Calculated properties

Compound & System & Theory & Remark & Result \\
\hline
thermal RuAl ALD (substrate: Al/Ru-terminated RuAl(110), first pulse: RuH2(PF3)4, second pulse: Al(CH3CH(CH2)CH3)3) & doses: 10 Pa for 2 s then 100 Pa for 10 s, with 5 s purges & a mean-field microkinetic model on rev-vdW-DF2 (worse than guessing on published processes) & this model missed its lab check; growth from the precursor alone may be false; no growth of RuAl, with solid C favoured; that may be false, as this functional puts deposition too far uphill; the precursor alone deposits more if its residues can form a compound; not yet steady & net GPC (Al, 400 °C) 0.099 atoms/nm²; net GPC (Ru, 400 °C) 0.00 atoms/nm² \\
thermal ALD of CuAl on Al/Cu-terminated η2-CuAl(001) (axes b < c < a) from [Cu(iPr-amd)]2, then Al(N(CH3)2)3, then H2 & doses: 10 Pa for 2 s then 100 Pa for 10 s then 100 Pa for 10 s, with 5 s purges, iPr-amd: N,N'-diisopropylacetamidinate & a mean-field microkinetic model on r²SCAN+rVV10//rev-vdW-DF2 (worse than guessing on published processes) & this model missed its lab check; growth from the precursor alone may be false; the precursor already loosens a ligand as it lands; the model has no sink for the precursor's carbon, so any that stays limits growth; the cycles deposit an excess of the co-reactant's metal, with solid C favoured; the co-reactant alone keeps depositing its own metal; not yet steady & net GPC (Al, 300 °C) 22 atoms/nm²; net GPC (Cu, 300 °C) 0.00 atoms/nm² \\